{"formula": "WSn4C5", "sg": "P3m1", "xc": "r²SCAN+rVV10", "R at 589 nm [%]": 28.86, "real refractive index (589 nm)": 3.091, "imaginary refractive index (589 nm)": 0.801, "real refractive index (193 nm)": 2.259, "imaginary refractive index (193 nm)": 2.224}
{"formula": "TiNb3S8", "sg": "P-3m1", "xc": "rev-vdW-DF2", "R at 589 nm [%]": 32.36, "real refractive index (589 nm)": 1.941, "imaginary refractive index (589 nm)": 1.682, "real refractive index (193 nm)": 1.528, "imaginary refractive index (193 nm)": 1.977}